Computed values

At the OFR2 level, Ga₂Co₂LaB (space group P4/mmm) shows a density of states N(E) averaged over approximately EF ± 0.2 eV of 0.464 states/eV per atom, a spin polarization near the Fermi level of 39.42 % and a maximum atom-resolved spin moment of 0.757 μ_B.
At the MS-PBEl level, VGeO₄ (space group I-4) shows a maximum atom-resolved spin moment of 0.950 μ_B.
According to DFT-r2SCAN, ScZrS (space group P4/nmm) has a V/N of 20.3 Å³/atom.
According to GFN1-xTB (tight binding), AlB4N5 (space group I-4m2) (-1% uniaxial strain along [110]) has a ΔE vs. the undeformed cell of 0.994 meV atom⁻¹ and a σ_uniaxial (tensile > 0) of -4.593 GPa.
At the DFT-r2SCAN level, Al₂Ga₂As₃Sb (space group C2) (-2% biaxial strain parallel to (001)) shows a V/N of 23.7 Å³/atom.
According to DFT-r2SCAN, AlGa₃P₂Sb₂ (space group R3m) (-2.4% [11-20] uniaxial strain) has a lowest optical phonon frequency at Γ (imaginary shown as negative) of 42.15 cm^-1.
At the DFT-PBEsol level, PbAgTeF (space group P4/nmm) (3 GPa) shows a V/N of 20.8 Å³/atom.
According to LDA (VWN), IrLuSi₃ (space group I4mm) has a density of states N(E) averaged over approximately EF ± 0.2 eV of 0.265 states/eV per atom.